Task: estimate the r2SCAN+rVV10 result for polar orthorhombic (Pca21) Hf0.5Zr0.5O2 ((001) film at 0% biaxial strain, one quasi-random Hf16Zr16O64 cell, uniform polarization reversal with the polar and spacer layers swapping roles) (remark: not checked against measurements).
Answer: switching barrier 64.4 meV per formula unit and spontaneous polarization (half the charge switched along c) 53.8 μC/cm²

Task: estimate the DFT (LDA) result for Lu-doped wurtzite GaN with Lu on 16.7% of cation sites ((0001) film at -1% biaxial strain, one quasi-random Ga40Lu8N48 cell, uniform polarization reversal through the layered hexagonal structure) (remark: not checked against measurements).
Answer: switching barrier 507.0 meV per formula unit, energy of the reversed state relative to the start, with the dopants left in place 1.9 meV per formula unit and spontaneous polarization (half the charge switched along c) 130.3 μC/cm²

Task: estimate the DFT-PBEsol result for polar orthorhombic ZrO2 (space group Pca2_1) with 6.25% of the cations replaced by Gd and 6.25% by Nb (stress-free, one quasi-random Zr28Gd2Nb2O64 cell, uniform polarization reversal with the polar and spacer layers swapping roles) (remark: not checked against measurements).
Answer: switching barrier 31.8 meV per formula unit, energy of the reversed state relative to the start, with the dopants left in place -1.8 meV per formula unit and spontaneous polarization (half the charge switched along c) 53.9 μC/cm²

Task: estimate the DFT-PBEsol result for polar o-ZrO2 with 3.12% of the cations replaced by Sr and 1.56% of the O sites left vacant as compensation ((001) film at +3% biaxial strain, one quasi-random Zr31SrO63 cell, uniform polarization reversal with oxygen crossing the cation planes, through Pbcm) (remark: not checked against measurements).
Answer: switching barrier 143.2 meV per formula unit, energy of the reversed state relative to the start, with the dopants left in place 0.0 meV per formula unit and spontaneous polarization (half the charge switched along c) 71.1 μC/cm²

Q: What does DFT-PBEsol give for Hf0.5Zr0.5O2:Te (Pca2₁, Te on 12.5% of cation sites) (stress-free, one quasi-random Hf14Zr14Te4O64 cell, uniform polarization reversal through the tetragonal structure) (remark: not checked against measurements; the tetragonal structure is distorted)?
A: The switching barrier is 73.8 meV per formula unit, the energy of the reversed state relative to the start, with the dopants left in place is 1.7 meV per formula unit and the spontaneous polarization (half the charge switched along c) is 45.2 μC/cm².

Task: estimate the DFT-PBEsol result for w-GaN:(Be,O) with Be substituting 8.33% of cations and O substituting 8.33% of anions (stress-free, one quasi-random Ga44Be4N44O4 cell, uniform polarization reversal through the layered hexagonal structure) (remark: not checked against measurements).
Answer: switching barrier 416.5 meV per formula unit, energy of the reversed state relative to the start, with the dopants left in place 1.9 meV per formula unit and spontaneous polarization (half the charge switched along c) 132.4 μC/cm²

Task: estimate the r2SCAN+rVV10 result for Pca2₁ Hf0.5Zr0.5O2 with 3.12% Gd on cation sites and 1.56% F on anion sites (stress-free, one quasi-random Zr16Hf15GdO63F cell, uniform polarization reversal with oxygen crossing the cation planes, through Pbcm) (remark: not checked against measurements).
Answer: switching barrier 143.3 meV per formula unit, energy of the reversed state relative to the start, with the dopants left in place 0.5 meV per formula unit and spontaneous polarization (half the charge switched along c) 66.0 μC/cm²

Task: estimate the DFT (LDA) result for Gd-doped wurtzite AlN with Gd on 33.3% of cation sites ((0001) film at -3% biaxial strain, one quasi-random Al32Gd16N48 cell, uniform polarization reversal through the layered hexagonal structure) (remark: not checked against measurements).
Answer: switching barrier 477.4 meV per formula unit and energy of the reversed state relative to the start, with the dopants left in place 6.5 meV per formula unit

Q: What does DFT (LDA) give for polar o-HfO2 with 6.25% of the cations replaced by Sr and 3.12% of the O sites left vacant as compensation (stress-free, one quasi-random Hf30Sr2O62 cell, uniform polarization reversal with the polar and spacer layers swapping roles) (remark: not checked against measurements)?
A: The switching barrier is 66.5 meV per formula unit, the energy of the reversed state relative to the start, with the dopants left in place is 57.8 meV per formula unit and the spontaneous polarization (half the charge switched along c) is 46.6 μC/cm².

Q: What does r2SCAN+rVV10 give for polar o-Hf0.5Zr0.5O2 with 6.25% of the cations replaced by La and 1.56% of the O sites left vacant as compensation ((111) film at +1% biaxial strain, one quasi-random Hf15Zr15La2O63 cell, uniform polarization reversal with oxygen crossing the cation planes, through Pbcm) (remark: not checked against measurements)?
A: The switching barrier is 141.4 meV per formula unit, the energy of the reversed state relative to the start, with the dopants left in place is 2.8 meV per formula unit, the spontaneous polarization (half the charge switched along c) is 66.8 μC/cm² and the spontaneous polarization (normal to the film) is 38.4 μC/cm².

Q: What does DFT-r2SCAN give for polar orthorhombic (Pca21) Hf0.5Zr0.5O2 with Ge on 6.25% of the cation sites ((001) film at -2% biaxial strain, one quasi-random Hf15Zr15Ge2O64 cell, lowest unconstrained path found for polarization reversal in 32 formula units) (remark: not checked against measurements)?
A: The switching barrier is 19.3 meV per formula unit.

Task: estimate the HSE06 on r2SCAN+rVV10 geometries result for wurtzite Ga0.75Sc0.25N with charge-compensating vacancies on 4.17% of cation sites and 4.17% of N sites (stress-free, one quasi-random Ga34Sc12N46 cell, uniform polarization reversal through the layered hexagonal structure) (remark: not checked against measurements; includes an atom's hop to another site).
Answer: switching barrier 287.7 meV per formula unit

Q: What does DFT-PBEsol give for polar orthorhombic (Pca21) ZrO2 with Ti on 6.25% of the cation sites ((001) film at -3% biaxial strain, one quasi-random Zr30Ti2O64 cell, uniform polarization reversal with the polar and spacer layers swapping roles) (remark: not checked against measurements)?
A: The switching barrier is 46.9 meV per formula unit, the energy of the reversed state relative to the start, with the dopants left in place is 0.0 meV per formula unit and the spontaneous polarization (half the charge switched along c) is 65.7 μC/cm².

Q: What does DFT-PBEsol give for Y-doped wurtzite Al0.83Sc0.17N with Y on 16.7% of cation sites (stress-free, one quasi-random Al32Sc8Y8N48 cell, uniform polarization reversal through the layered hexagonal structure) (remark: not checked against measurements)?
A: The switching barrier is 109.5 meV per formula unit and the energy of the reversed state relative to the start, with the dopants left in place is -9.9 meV per formula unit.

Q: What does DFT-PBEsol give for polar orthorhombic (Pca21) Hf0.5Zr0.5O2 with Ga on 6.25% of the cation sites and compensating vacancies on 1.56% of the O sites ((111) film at -1% biaxial strain, one quasi-random Hf15Zr15Ga2O63 cell, lowest unconstrained path found for polarization reversal in 32 formula units) (remark: not checked against measurements)?
A: The switching barrier is 22.2 meV per formula unit.

Task: estimate the r2SCAN+rVV10 result for wurtzite Al0.75Sc0.25N with O on 6.25% of the anion sites and compensating vacancies on 2.08% of the cation sites (stress-free, one quasi-random Al35Sc12N45O3 cell, uniform polarization reversal through the layered hexagonal structure) (remark: not checked against measurements).
Answer: switching barrier 124.4 meV per formula unit and energy of the reversed state relative to the start, with the dopants left in place 10.7 meV per formula unit

Q: What does DFT-PBEsol give for ZrO2 (polar orthorhombic, Pca2_1) co-doped with Y on 6.25% and Si on 3.12% of cation sites, with charge-compensating vacancies on 1.56% of the O sublattice (stress-free, one quasi-random Zr29Y2SiO63 cell, uniform polarization reversal through the tetragonal structure) (remark: not checked against measurements)?
A: The switching barrier is 38.2 meV per formula unit, the energy of the reversed state relative to the start, with the dopants left in place is 33.0 meV per formula unit and the spontaneous polarization (half the charge switched along c) is 43.2 μC/cm².

Task: estimate the HSE06 on r2SCAN+rVV10 geometries result for polar orthorhombic (Pca21) Hf0.5Zr0.5O2 with Sc on 12.5% of the cation sites and Nb on 12.5% of the cation sites (stress-free, one quasi-random Hf12Zr12Sc4Nb4O64 cell, uniform polarization reversal with the polar and spacer layers swapping roles) (remark: not checked against measurements; may be too low, as this method's own top may lie elsewhere; another path to the same state is lower).
Answer: switching barrier 32.2 meV per formula unit

Task: estimate the HSE06 on r2SCAN+rVV10 geometries result for La-doped wurtzite Ga0.75Sc0.25N with La on 12.5% of cation sites (stress-free, one quasi-random Ga30Sc12La6N48 cell, uniform polarization reversal through the layered hexagonal structure) (remark: not checked against measurements).
Answer: switching barrier 235.8 meV per formula unit

Q: What does DFT (LDA) give for Ga-doped wurtzite Al0.67Sc0.33N with Ga on 16.7% of cation sites ((0001) film at +3% biaxial strain, one quasi-random Al24Sc16Ga8N48 cell, uniform polarization reversal through the layered hexagonal structure) (remark: not checked against measurements)?
A: The switching barrier is 70.4 meV per formula unit and the energy of the reversed state relative to the start, with the dopants left in place is 3.1 meV per formula unit.

Q: What does DFT-PBEsol give for polar orthorhombic ZrO2 containing Ce on 12.5% of the cation sites in a planar arrangement, adjacent cation planes normal to the a axis being filled in turn (stress-free, Zr28Ce4O64 cell, uniform polarization reversal with the polar and spacer layers swapping roles) (remark: not checked against measurements)?
A: The switching barrier is 22.7 meV per formula unit, the energy of the reversed state relative to the start, with the dopants left in place is -0.2 meV per formula unit and the spontaneous polarization (half the charge switched along c) is 50.0 μC/cm².

Q: What does HSE06 on r2SCAN+rVV10 geometries give for polar o-Hf0.5Zr0.5O2 with 6.25% of the cations replaced by Al and 1.56% of the O sites left vacant as compensation (stress-free, one quasi-random Hf15Zr15Al2O63 cell, uniform polarization reversal with oxygen crossing the cation planes, through Pbcm) (remark: not checked against measurements)?
A: The switching barrier is 170.8 meV per formula unit.

Q: What does DFT (LDA) give for B-doped wurtzite AlN with B on 4.17% of cation sites (stress-free, one quasi-random Al46B2N48 cell, lowest unconstrained path found for polarization reversal in 48 formula units) (remark: not checked against measurements)?
A: The switching barrier is 87.9 meV per formula unit.

Q: What does HSE06 on r2SCAN+rVV10 geometries give for polar o-Hf0.5Zr0.5O2 with 12.5% of the cations replaced by Bi and 3.12% of the O sites left vacant as compensation (stress-free, one quasi-random Hf14Zr14Bi4O62 cell, uniform polarization reversal with oxygen crossing the cation planes, through Pbcm) (remark: not checked against measurements)?
A: The switching barrier is 195.0 meV per formula unit.

Q: What does HSE06 on r2SCAN+rVV10 geometries give for Ga-doped wurtzite Al0.75Sc0.25N with Ga on 16.7% of cation sites ((0001) film at +2% biaxial strain, one quasi-random Al28Sc12Ga8N48 cell, uniform polarization reversal through the layered hexagonal structure) (remark: not checked against measurements)?
A: The switching barrier is 208.5 meV per formula unit.

Task: estimate the r2SCAN+rVV10 result for polar orthorhombic HfO2 (space group Pca2_1) with 3.12% of the cations replaced by In and 3.12% by Ta (stress-free, one quasi-random Hf30InTaO64 cell, uniform polarization reversal through the tetragonal structure) (remark: not checked against measurements).
Answer: switching barrier 83.6 meV per formula unit, energy of the reversed state relative to the start, with the dopants left in place -0.7 meV per formula unit and spontaneous polarization (half the charge switched along c) 53.9 μC/cm²

Task: estimate the r2SCAN+rVV10 result for Ga-doped wurtzite Al0.75Sc0.25N with Ga on 8.33% of cation sites ((0001) film at +2% biaxial strain, one quasi-random Al32Sc12Ga4N48 cell, uniform polarization reversal through the layered hexagonal structure) (remark: not checked against measurements).
Answer: switching barrier 180.6 meV per formula unit and energy of the reversed state relative to the start, with the dopants left in place 4.7 meV per formula unit

Task: estimate the HSE06 on r2SCAN+rVV10 geometries result for La-doped wurtzite Al0.75Sc0.25N with La on 16.7% of cation sites ((0001) film at -3% biaxial strain, one quasi-random Al28Sc12La8N48 cell, uniform polarization reversal through the layered hexagonal structure) (remark: not checked against measurements).
Answer: switching barrier 405.9 meV per formula unit

Q: What does r2SCAN+rVV10 give for O-deficient orthorhombic Pca2_1 HfO2 with uncompensated vacancies on 3.12% of the O sites ((001) film at 0% biaxial strain, Hf32O62 cell, lowest unconstrained path found for polarization reversal in 32 formula units) (remark: not checked against measurements; a path that begins at a vacancy wasn't tried)?
A: The switching barrier is 39.6 meV per formula unit.

Q: What does DFT (LDA) give for polar orthorhombic (Pca21) HfO2 with Ti on 6.25% of the cation sites ((001) film at -1% biaxial strain, one quasi-random Hf30Ti2O64 cell, uniform polarization reversal with oxygen crossing the cation planes, through Pbcm) (remark: not checked against measurements)?
A: The switching barrier is 144.5 meV per formula unit, the energy of the reversed state relative to the start, with the dopants left in place is 0.1 meV per formula unit and the spontaneous polarization (half the charge switched along c) is 67.0 μC/cm².

Q: What does DFT-r2SCAN give for Hf0.5Zr0.5O2:Ce (Pca2₁, Ce on 18.8% of cation sites) (stress-free, one quasi-random Hf13Zr13Ce6O64 cell, uniform polarization reversal through the tetragonal structure) (remark: not checked against measurements)?
A: The switching barrier is 25.8 meV per formula unit, the energy of the reversed state relative to the start, with the dopants left in place is 2.1 meV per formula unit and the spontaneous polarization (half the charge switched along c) is 42.8 μC/cm².

Task: estimate the DFT-r2SCAN result for polar o-HfO2 with 3.12% of the cations replaced by Ca and 1.56% of the O sites left vacant as compensation ((111) film at +1% biaxial strain, one quasi-random Hf31CaO63 cell, uniform polarization reversal with oxygen crossing the cation planes, through Pbcm) (remark: not checked against measurements).
Answer: switching barrier 178.7 meV per formula unit, energy of the reversed state relative to the start, with the dopants left in place -0.7 meV per formula unit and spontaneous polarization (half the charge switched along c) 69.1 μC/cm²